Calculations on the reaction Se-Se + HCl → Se-Cl + H-Se of one molecule with one Se-Se bond in amorphous phase of As₂Se₃ (at one 2.35 Å bond picked for a low transition state and for a low product, with the attacked Se bonded to 1 Se and 1 As, and the leaving Se to 1 Se and 1 As at an angle of 92° to the bond, with the molecule beside it, before it reacts) with r2SCAN+rVV10 (remark: a learned potential made the glass) yield a Bader charge of the attacked Se of -0.17 e, a Bader charge of the leaving Se of -0.20 e, a Bader charge of the molecule's Cl of -0.41 e and a Bader charge of the transferred H of 0.31 e.